Computed values

We ran transition-state theory on r2SCAN+rVV10 on bis(ethylcyclopentadienyl)ruthenium adsorbed on a full inhibitor layer of benzenethiol (bound by PhSH → C6H5* + S* + ½ H2; 1.9 per nm²) on bare Ru(0001) surface (10 Pa gas pressure, 1.57 nm² cell) (remark: not checked against measurements; with estimated vibrations) and found that its log₁₀ of the equilibrium fractional surface coverage of the undissociated molecule at 250 °C, reactions excluded is -6.4.
When (dimethylamino)dimethyl(octyl)silane adsorbed on methylated amorphous SiO₂ with 2.8 Si-CH₃/nm² and 1.4 OH/nm² (model of SiOCH) (10 Pa gas pressure, 2.90 nm² cell) is calculated with transition-state theory on ωB97M-V//r2SCAN+rVV10 (remark: not checked against measurements; one patch of a glass that a learned potential made; the slab may have a lower form), the log₁₀ of the equilibrium fractional surface coverage of the undissociated molecule at 250 °C, reactions excluded is -6.5.
We ran transition-state theory on rev-vdW-DF2//r2SCAN+rVV10 on (cyclopentadienyl)tris(dimethylamido)zirconium adsorbed on bare W(110) (1.13 nm² cell, gas at 10 Pa) (remark: this method missed its lab check on desorption; crowded by its periodic images; the adsorbed molecule has a nearly broken bond) and found that its log₁₀ of the equilibrium fractional surface coverage of the undissociated molecule at 250 °C, reactions excluded is 0.0.
When H2 adsorbed on O-Ru(CO)₃(tmm·H)* on amorphous Al₂O₃ (7.2 OH nm⁻²) formed by chemisorption of Ru(tmm)(CO)₃ at a surface O-H site (10 Pa gas pressure, 1.11 nm² cell) is calculated with transition-state theory on HSE06-D3(BJ)//r2SCAN+rVV10 (remark: not checked against measurements; one patch of a glass that a learned potential made; the precursor's own reaction is doubtful; the slab has a lower form), the log₁₀ of the equilibrium fractional surface coverage of the undissociated molecule at 250 °C, reactions excluded is -7.4.
We ran transition-state theory on optB88-vdW//r2SCAN+rVV10 on methylsilane adsorbed on a-Si₃N₄ with an areal density of 4.3 per nm² for NH₂ and 4.3 per nm² for NH (10 Pa gas pressure, 1.16 nm² cell) (remark: not checked against measurements; one patch of a glass that a learned potential made; the slab has a lower form) and found that its log₁₀ of the equilibrium fractional surface coverage of the undissociated molecule at 250 °C, reactions excluded is -7.7.
When bis(ethylcyclopentadienyl)ruthenium adsorbed on a full inhibitor layer of trimethoxy(phenyl)silane (bound by SiPh(OMe)3 → SiC8H11O2* + CH3O*; 1.1 per nm²) on bare (100) face of TiN (10 Pa gas pressure, 1.78 nm² cell) is calculated with transition-state theory on r2SCAN+rVV10 (remark: not checked against measurements; with estimated vibrations), the log₁₀ of the equilibrium fractional surface coverage of the undissociated molecule at 250 °C, reactions excluded is -5.2.
We ran transition-state theory on ωB97M-V//r2SCAN+rVV10 on tricarbonyl(2,3-dimethylbutadiene)ruthenium adsorbed on non-crystalline HfO₂ with 6.7 surface OH groups per square nanometer (10 Pa gas pressure, 1.19 nm² cell) (remark: not checked against measurements; one patch of a glass that a learned potential made) and found that its log₁₀ of the equilibrium fractional surface coverage of the undissociated molecule at 250 °C, reactions excluded is -3.9.